First-principles data

compound  system  method  remark  charge state stable throughout the band gap of amorphous InGa3Zn2O8 [e]
interstitial Ga near the interface of amorphous Al2O3 on amorphous InGa3Zn2O8  6.7 Å into the amorphous InGa3Zn2O8 from interface 1, bonded to 5 O at charge +3  HISS  one site in one model; shallow levels aren't counted; includes a wider rearrangement of the stack; the defect moves or rebonds away from this site  3